First-principles data

DFT (PBEsol) run on CaLa2Bi9 [P4/mmm, #123], neutral interstitial hydrogen, 24 atoms per supercell, pure elements as reference finished: defect formation energy = 0.8 eV
DFT (r2SCAN) run on CaYSc2Se4 [P2/m, #10], neutral vacant selenium site (next to 1 Ca, 3 Sc and 2 Y), 32 atoms per supercell, pure elements as reference finished: defect formation energy = 4.3 eV
DFT-LDA run on CsCd4P3 [P4/mmm, #123], neutral interstitial hydrogen, 32 atoms per supercell, pure elements as reference (remark: doubtful: it includes the strain energy of another functional's geometry) finished: defect formation energy = 0.2 eV
r2SCAN+D3(BJ)-ATM run on ordered Zr0.5Ti0.5SiSe [P4mm, #99], neutral selenium self-interstitial, 48 atoms per supercell, pure elements as reference (remark: doubtful) finished: defect formation energy = 5.3 eV